PBEsol run on single Ru adatom at a B step of stepped Ru(0001) (triangular microfacet, every third step-edge site being Sn) (remark: functionals disagree on its spin; the added element's arrangement is assumed) finished: distance to the nearest Ru atom (at the step's foot) = 2.46 Å, Bader charge (at the step's foot) = -0.06 e, magnitude of its Hirshfeld spin moment (at the step's foot) = 0.00 μB
PBEsol run on single Rh adatom on a pseudomorphic Ru bilayer on Rh(111) (remark: the added element's arrangement is assumed) finished: distance to the nearest Ru atom (at the easiest hop's saddle) = 2.40 Å, height above the clean surface's outermost atom (at the easiest hop's saddle) = 1.94 Å, Bader charge (at the easiest hop's saddle) = -0.15 e, magnitude of its Hirshfeld spin moment (at the easiest hop's saddle) = 0.00 μB
rev-vdW-DF2 run on a single Co adatom on bare RuAl(110) finished: distance to the nearest Ru atom (at its lowest site) = 2.31 Å, height above the clean surface's outermost atom (at its lowest site) = 1.64 Å, Bader charge (at its lowest site) = -0.23 e, magnitude of its Hirshfeld spin moment (at its lowest site) = 1.94 μB
PBEsol run on Ru/Ru(1 ML)/Ta(110) with the overlayer pseudomorphic, single adatom (remark: the clean slab's structure differs between functionals; the added element's arrangement is assumed) finished: distance to the nearest Ru atom (at the easiest hop's saddle) = 2.34 Å, height above the clean surface's outermost atom (at the easiest hop's saddle) = 0.19 Å, Bader charge (at the easiest hop's saddle) = -0.46 e, magnitude of its Hirshfeld spin moment (at the easiest hop's saddle) = 0.00 μB